Simulation summary

| Formula | Space group | Case | Theory | Remark | Result |
|---|---|---|---|---|---|
| Zr3Al | Pm-3m | interstitial N | RPBE | not checked against measurements | formation energy relative to the most stable N site in the extreme Zr-rich limit, where a native defect has zero formation energy 0.00 eV; formation energy relative to the most stable N site in the extreme Al-rich limit, where a native defect has zero formation energy 0.00 eV; formation energy relative to the most stable N site, at the midpoint of the chemical potential range 0.00 eV |
| gas-phase DEA channel SiCl(NH2) + e⁻ → SiCl + NH2⁻ | - | - | ωB97M-V//ωB97X-D3(BJ) | not checked against measurements | thermochemical reaction threshold ΔE(0 K) 3.90 eV |
| interstitial oxygen in a stack of amorphous HfO2 sandwiched between Pt(111) electrodes | - | interface #1, 1.7 Å from the electrode's outermost atomic layer, 9.9×10¹³/cm² | LAK | one site in one model; the defect moves or rebonds away from this site; includes a wider rearrangement of the stack; run without spin; not checked against measurements | formation energy at the Fermi energy of the electrode, using the O2 molecule as the chemical potential reference -1.64 eV |
| tetragonal BaTiO3 | - | Ni interstitial | hybrid DFT (HSE06) | the perfect host is probably unstable at 0 K; a lower state may be missing; a further charge may be stable; this method missed its lab check | highest stable charge q 3 e; lowest stable charge state 0.00 e |
| gas-phase dissociation AlH3(OMe2) → AlH3 + Me2O | - | - | PBE0-D3(BJ)//ωB97X-D3(BJ) | not checked against measurements | bond cleavage energy at 0 K 0.95 eV |
| Si0.5Ge0.5(100)-(2×1) with its dimer atoms each bearing one H | - | etch step (*Si)2(*SiH)GeH + F2(g) → (*Si)(*SiH)GeHF + *SiF (F2 breaking the Ge-Si back bond), reactant-state bonds at one Ge centre: r(Ge–H) = 1.54 Å, r(Ge–Si) = 2.40/2.41/2.44 Å, cell area = 1.22 nm² | ωB97M-V//r2SCAN+rVV10 | not checked against measurements; one random arrangement of the alloy | product energy with respect to the separated reactants -6.20 eV |
| gas-phase dissociative ionization e⁻ + AlCl(OEt) → AlCl + OEt⁺ (rearranged) + 2 e⁻ | - | - | r2SCAN-D4//ωB97X-D3(BJ) | not checked against measurements | thermochemical reaction threshold ΔE(0 K) 9.35 eV |
| O-site N in amorphous Ga-Zn mixed oxide ([Ga]:[Zn] = 1:1) | - | O site, originally CN = 3 with r(O–Ga) = 1.83, 1.84 Å and r(O–Zn) = 1.98 Å | DD-PBE0 | a learned potential made the glass; not checked against measurements, and a related check on crystals missed; a single hole may be bound too weakly; one site in one model | effective correlation energy U 1.36 eV |
| zincblende BAs | - | Ni dopant on a B site, q = -1, S = 2/2, without phonon–carrier scattering, n_def = 1×10²⁰ cm⁻³ | HSE06 (partly with r2SCAN force constants) + T-matrix and Boltzmann transport | the same calculation in r2SCAN missed its lab check on dopants that give free carriers; leaves out scattering by the defect's spin or reorientation; from a small supercell, whose images affect the defect strongly; rough, as an atom is too loosely held to be harmonic | lattice thermal conductivity κL at 200 K 77.7 W/m-K; lattice thermal conductivity κL at 400 K 75.0 W/m-K; lattice thermal conductivity κL at 600 K 68.5 W/m-K |
| non-crystalline InGaZnO4 formed by cooling at 3 kelvin per picosecond | - | Ga atom (bonded to 5 O; 2.41 Å from the defect) at interstitial H (charge +1; as a hydroxyl; nearest metals Zn at 2.3 Å, Ga at 2.4 Å, Zn at 2.4 Å, In at 2.6 Å and Zn at 2.7 Å) | DFT (r2SCAN) | such values missed their lab check; a learned potential made the glass | ⁷¹Ga NMR quadrupolar coupling parameter C_Q 12.1 MHz; electric field gradient asymmetry parameter 0.51 |
| zincblende SiC | - | Ga dopant on a C site, q = +2, 2S = 3, no scattering by free electrons or holes | PBEsol (partly with r2SCAN force constants) + T-matrix and Boltzmann transport | the same calculation in r2SCAN missed its lab check on dopants that give free carriers; the defect's scattering is probably a little low; leaves out scattering by the defect's spin or reorientation; may not be converged in the phonon mesh; from a small supercell, whose images affect the defect strongly | critical defect density nc for a 10% loss of lattice thermal conductivity (LTC) at 300 K 2.1e+18 per cm³; critical defect density nc for a 50% loss of lattice thermal conductivity (LTC) at 300 K 5.1e+19 per cm³ |
| ligand-exchange pathway from MoO2Br2 + BCl3 to MoO2BrCl + BBrCl2 in the gas phase | - | - | PBE0-D3(BJ)//ωB97X-D3(BJ) | not checked against measurements | ΔHTS (298 K, singlet, step 1 of 2, vs. separated reactants) 33.4 kJ mol⁻¹ |